Calculated properties

Q: What does rVV10 give for a two-dimensional (2D) nanosheet of VPtSe₃Te (space group Pm) (2 layers thick)?
A: The magnetization M is 0.16 Bohr magnetons per atom.

Q: What does BEEF-vdW give for L12 Ni<sub>3</sub>V?
A: The magnetization M is 0.28 Bohr magnetons per atom.

Q: What does LDA give for SnCo<sub>8</sub> (space group #139)?
A: The magnetization M is 1.37 Bohr magnetons per atom.

Task: estimate the PBEsol result for the (100) surface plane of CoFe<sub>3</sub> (space group #129) (8.4 Å film).
Answer: magnetization M 2.42 Bohr magnetons per atom

Q: What does HSE06 give for the (100) surface plane of MnAgO<sub>2</sub> (space group #12) (10.7 Å film) (remark: not the ground state)?
A: The magnetization M is 1.00 Bohr magnetons per atom.

Task: estimate the PBEsol result for the (001) surface of VPd2NiGe2 (space group P21/m) (21.6 Å film).
Answer: magnetization M 0.12 Bohr magnetons per atom

Task: estimate the MGGAC result for CoMnO<sub>4</sub> (space group #12).
Answer: magnetization M 0.67 Bohr magnetons per atom

Task: estimate the vdW-DF-C09 result for Ni<sub>8</sub>PtCo<sub>2</sub> (space group #12).
Answer: magnetization M 0.79 Bohr magnetons per atom

Task: estimate the SOGGA result for SnEuF<sub>7</sub> (space group #4).
Answer: magnetization M 0.67 Bohr magnetons per atom

Task: estimate the HSE06 result for the (100) surface of Cs2MoOCl5 (space group I4mm) (7.2 Å film).
Answer: magnetization M 0.11 Bohr magnetons per atom

Task: estimate the HSE06 result for the (010) surface plane of GdO<sub>2</sub> (space group #12) (3.9 Å film).
Answer: magnetization M 2.33 Bohr magnetons per atom

Q: What does HSE06 give for the (110) surface plane of Al<sub>2</sub>Co<sub>3</sub>W (space group #123) (3.9 Å film)?
A: The magnetization M is 0.51 Bohr magnetons per atom.

Q: What does PBEsol give for the (10-10) surface plane of Co<sub>3</sub>Sc<sub>2</sub>Si (space group #194) (4.3 Å film)?
A: The magnetization M is 0.27 Bohr magnetons per atom.

Q: What does WC give for PdCo<sub>3</sub> (space group #194)?
A: The magnetization M is 1.43 Bohr magnetons per atom.

Task: estimate the PBEsol result for Tl2MnSnTe4 (space group I-42m) (remark: not the ground state).
Answer: magnetization M 0.62 Bohr magnetons per atom

Task: estimate the optB86b-vdW+SOC result for the (100) surface plane of InRh<sub>2</sub>Pu<sub>2</sub> (space group #127) (3.7 Å film).
Answer: magnetization M 1.93 Bohr magnetons per atom